Calculations on the reaction O-Hf(NEtMe)3* → O-Hf(NEtMe)(NMeCHMe)* + HNEtMe (hydrogen transfer between ligands; following O-H* + Hf(NEtMe)4 → O-Hf(NEtMe)3* + HNEtMe; the grafted Hf is bonded to one O and one OH of the surface) on α-cristobalite SiO2(101) terminated by 4.9 non-geminal single silanol groups per nm² (1.63 nm² slab cell) with transition-state theory on HSE06-D3(BJ)//r²SCAN+rVV10 (remark: not checked against measurements; the products lie above the transition state) yield a log10 of the rate constant in s⁻¹ at 100 °C of -5.0, a log10 of the rate constant in s⁻¹ at 200 °C of -1.2, a log10 of the rate constant in s⁻¹ at 300 °C of 1.3 and a log10 of the rate constant in s⁻¹ at 400 °C of 3.1.
Calculations on the reaction N-H* + N-Hf(NMe2)3* → (N)2Hf(NMe2)2* + HNMe2 (later ligand exchange; following N-H* + Hf(NMe2)4 → N-Hf(NMe2)3* + HNMe2; the grafted Hf is bonded to one NH and one NH2 of the surface) on β-Si3N4(0001) surface with 6.0 NH2/nm² and 6.0 NH/nm² (1.50 nm² slab cell) with transition-state theory on RPBE//r²SCAN+rVV10 (remark: r2SCAN+rVV10 missed its lab check on barriers; the products lie above the transition state) yield a log10 of the rate constant in s⁻¹ at 100 °C of 3.0, a log10 of the rate constant in s⁻¹ at 200 °C of 5.1, a log10 of the rate constant in s⁻¹ at 300 °C of 6.4 and a log10 of the rate constant in s⁻¹ at 400 °C of 7.3.
With transition-state theory on HSE06-D3(BJ)//r²SCAN+rVV10, we obtain for the reaction SiH2Cl2(g) → SiHCl2* + H* (dissociative adsorption) at the two atoms of one dimer (bare Si and bare Si) on clean Si(001)-2×1, strained by +3.0% in its plane (2.51 nm² cell) (remark: r2SCAN+rVV10 missed its lab check on barriers) a log10 k_ads→TS (k in s⁻¹) at 800 °C of 10.8 and a log10 k_ads→TS (k in s⁻¹) at 1000 °C of 10.9.
With transition-state theory on r²SCAN+rVV10, we obtain for the reaction SiHCl3(g) → SiHCl2* + Cl* (dissociative adsorption) at the two atoms of one dimer (bare Si and bare Si) on H-terminated Si(001)-(2×1) apart from the reaction site, with one subsurface Ge atom directly below the reaction site (2.36 nm² slab cell) (remark: this method missed its lab check on barriers) a log10 k_ads→TS (k in s⁻¹) at 800 °C of 11.0.
With transition-state theory on HSE06-D3(BJ)//r²SCAN+rVV10, we obtain for the reaction Hf(NMe2)3* → Hf(NMe2)2* + NMe2* (further dissociation; following Hf(NMe2)4 → Hf(NMe2)3* + NMe2*; the grafted Hf is bonded to three Ge of the surface) on bare Ge(100)-p(2×2), buckled-dimer reconstruction (1.28 nm² slab cell) (remark: not checked against measurements) a common logarithm of the rate constant in s⁻¹ for going from an intermediate over the barrier at 100 °C of -19.1, a common logarithm of the rate constant in s⁻¹ for going from an intermediate over the barrier at 200 °C of -12.6, a common logarithm of the rate constant in s⁻¹ for going from an intermediate over the barrier at 300 °C of -8.3 and a common logarithm of the rate constant in s⁻¹ for going from an intermediate over the barrier at 400 °C of -5.4.
With transition-state theory on HSE06-D3(BJ)//r²SCAN+rVV10, we obtain for the reaction H* + H* → H2(g) (recombinative desorption) at neighbouring atoms of two dimers in one row (Si-H and Si-H) on otherwise clean Si(001)-(2×1) with one C substituent in the nearest equivalent top site unbonded to the site (2.36 nm² slab cell) (remark: r2SCAN+rVV10 missed its lab check on barriers; a bare dimer is flat rather than buckled in some state; a state with two lone dangling bonds may have a lower, spin-polarized form) a log10 of the rate constant in s⁻¹ at 400 °C of -2.6, a log10 of the rate constant in s⁻¹ at 600 °C of 1.2, a log10 of the rate constant in s⁻¹ at 800 °C of 3.6 and a log10 of the rate constant in s⁻¹ at 1000 °C of 5.2.
With transition-state theory on RPBE//r²SCAN+rVV10, we obtain for the etch step *Ga + *OH + HF(g) → *Ga-F + H2O(g) (HF turning OH into H2O) on hydroxylated β-Ga2O3(010), with 5.8 terminal OH and 5.8 bridging OH per nm² (1.37 nm² cell) (remark: not checked against measurements; the products lie above the transition state) a log10 of the elementary-step rate constant in s⁻¹ from the adsorbed state at T = 25 °C of 8.5, a log10 of the elementary-step rate constant in s⁻¹ from the adsorbed state at T = 250 °C of 10.4 and a log10 of the elementary-step rate constant in s⁻¹ from the adsorbed state at T = 600 °C of 11.4.
With transition-state theory on HSE06-D3(BJ)//r²SCAN+rVV10, we obtain for the reaction NH2* + H* → NH3(g) (recombinative desorption) at an adatom and the nearest rest atom (N-H and In-NH2) on otherwise H-covered InN(0001)-2×2 with N adatoms (1.30 nm² cell) (remark: r2SCAN+rVV10 missed its lab check on barriers; the products lie above the transition state) a log10 of the rate constant in s⁻¹ at 400 °C of -1.0, a log10 of the rate constant in s⁻¹ at 550 °C of 1.6 and a log10 of the rate constant in s⁻¹ at 700 °C of 3.3.